gittinsite (ZrCaSi₂O₇) was studied in DFT-r2SCAN, where its phonon entropy at 50 K equals 9 J/(mol K). P6₃/mmc Zr (10-11) grown on Ia-3d Y₃Al₅O₁₂ (110) was studied in r2SCAN+rVV10 (remark: this method failed a lab check: work of separation), where its work of separation equals 2.41 J/m2. Within DFT-r2SCAN, IrPd2Al3 in P4/mmm is found to have an electric field gradient V_zz at Ir of 3.24 ×10²¹ V/m², an electric field gradient asymmetry η at the iridium nucleus of 0.00, an Ir NQCC (absolute value) of 64.0 MHz and an Ir NQR frequency ν_NQR (highest line) of 32.0 MHz. Within DFT-r2SCAN, KSn(SO4)F in P-1 is found to have an RMS atomic displacement (K, a axis, 298 K) of 0.138 Å, a b-axis RMS displacement of K at 298 K of 0.143 Å, a root-mean-square displacement of potassium along the c axis at 298 K of 0.155 Å, an RMS atomic displacement (Sn, a axis, 298 K) of 0.132 Å, a b-axis RMS displacement of Sn at 298 K of 0.132 Å and a root-mean-square displacement of tin along the c axis at 298 K of 0.121 Å. orpiment (As2S3) in P21/c was studied in r2SCAN + SOC, where its carrier concentration n = p in the undoped material at 900 K equals 8.4e+14 cm^-3. Within r2SCAN+rVV10, Cmc2₁ ZrGeTe₄ (010) grown on P6₃22 SrTa₄O₁₁ (11-20) is found to have a smallest cross-interface atomic separation of 2.31 Å and an interfacial dipole energy of 0.43 eV. Zn₃Mg₂SeS₄ in I-4m2, #119 was studied in DFT-r2SCAN, where its root-mean-square displacement of magnesium along the c axis at 298 K equals 0.112 Å, its √⟨u_⊥c²⟩ of Mg at 298 K equals 0.115 Å, its root-mean-square displacement of zinc along the c axis at 298 K equals 0.111 Å, its √⟨u_⊥c²⟩ of Zn at 298 K equals 0.106 Å, its root-mean-square displacement of selenium along the c axis at 298 K equals 0.103 Å and its √⟨u_⊥c²⟩ of Se at 298 K equals 0.114 Å. CaY3Ti4O12 in P1 was studied in r2SCAN+U, where its Ti–O nearest-neighbor distance equals 1.92 Å, its Y–O nearest-neighbor distance equals 2.23 Å and its Ca–O nearest-neighbor distance equals 2.29 Å. Fe_Ta in TaAlO₄ in I4₁md, #109 (at the chemical potential limit most favorable to the defect) was studied in r2SCAN with HSE06 band edges, where its E_f(q = +1, E_F = E_VBM) equals 1.97 eV. Within HSE06 + SOC, electrons in TeSe in P1 is found to have a maximum power factor divided by relaxation time at 300 K with a Seebeck coefficient magnitude of at least 100 μV/K of 4.2 ×10¹⁰ W/(m K² s) and a maximum power factor divided by relaxation time at 600 K with a Seebeck coefficient magnitude of at least 100 μV/K of 33 ×10¹⁰ W/(m K² s). Within DFT-r2SCAN, AuRhV₂ in P4/mmm, #123 is found to have an electric field gradient V_zz at Au of 0.55 ×10²¹ V/m², an electric field gradient asymmetry η at the gold nucleus of 0.00, an Au NQCC (absolute value) of 7.31 MHz and an Au NQR frequency ν_NQR (highest line) of 3.66 MHz. Holes in BiTa7O19 in P-6c2 was studied in r2SCAN + SOC, where its S (600 K, doping 1e+18 cm⁻³) equals 752 μV/K, its S (600 K, doping 1e+19 cm⁻³) equals 553 μV/K, its S (600 K, doping 1e+20 cm⁻³) equals 355 μV/K and its S (600 K, doping 1e+21 cm⁻³) equals 158 μV/K. Within DFT-r2SCAN, Sn₂Zn₂As₃N in C2, #5 is found to have an RMS atomic displacement (As, a axis, 298 K) of 0.092 Å, a b-axis RMS displacement of As at 298 K of 0.088 Å, a root-mean-square displacement of arsenic along the c axis at 298 K of 0.088 Å, an RMS atomic displacement (N, a axis, 298 K) of 0.084 Å, a b-axis RMS displacement of N at 298 K of 0.087 Å and a root-mean-square displacement of nitrogen along the c axis at 298 K of 0.088 Å. ilmenite MnCoO₃ was studied in DFT-r2SCAN, where its T_C equals 351 K, its T_MF equals 444 K and its spin wave (SW) bandwidth W_SW equals 104 meV. In the lab, it shows a Curie temperature of 394 K. MgCuAgF₆ in P-31c, #163 (calculated at 300 K) was studied in DFT-r2SCAN, where its κ_L along a in a single 100 nm grain equals 2.6 W/(m K), its intragrain lattice thermal conductivity along b for a grain size of 100 nm equals 2.6 W/(m K) and its intragrain lattice thermal conductivity along c for a grain size of 100 nm equals 1.4 W/(m K). Zn₂PtTi₅ in I4/mmm, #139 was studied in DFT-r2SCAN, where its electric field gradient V_zz at Pt equals -7.21 ×10²¹ V/m² and its electric field gradient asymmetry η at the platinum nucleus equals 0.00. Within r2SCAN + SOC, NiMnSi in P-62m, #189 is found to have a Mn orbital magnetic moment (spin quantization axis along c) of 0.017 Bohr magnetons and a Mn orbital magnetic moment (spin quantization axis along a) of 0.013 Bohr magnetons. Within HSE06 + SOC, n-type conduction in PtPd₂MgO₆ in Cmmm, #65 is found to have a S (300 K, doping 1e+18 cm⁻³) of -413 μV/K, a S (300 K, doping 1e+19 cm⁻³) of -235 μV/K, a S (300 K, doping 1e+20 cm⁻³) of -146 μV/K and a S (300 K, doping 1e+21 cm⁻³) of -112 μV/K. Within r2SCAN+rVV10 and r2SCAN, MoW₂Se₆ in P3m1, #156 is found to have a hole polaron effective mass of 1.1 m₀. TlTi₃N in Pm-3m, #221 was studied in DFT-r2SCAN, where its T_CW equals 35 K. Within GW (G0W0@r2SCAN), RhBiSe in P2₁3, #198 is found to have a calculated band gap of 0.60 eV. The 193Ir Mössbauer spectrum of Ga₅IrSc₆ in Cmmm, #65 was studied in DFT-r2SCAN, where its iridium quadrupole splitting Δ equals 0.84 mm/s, its electric field gradient V_zz at Ir equals 4.98 ×10²¹ V/m² and its electric field gradient asymmetry η at the iridium nucleus equals 0.75. Pt₂NiMg₈ in C2/m, #12 was studied in DFT-r2SCAN, where its electric field gradient V_zz at Pt equals 7.31 ×10²¹ V/m² and its electric field gradient asymmetry η at the platinum nucleus equals 0.36. 27R-SiC was studied in DFT-r2SCAN (remark: signs depend on the cell's orientation), where its Pockels coefficient r33 equals -0.15 pm/V.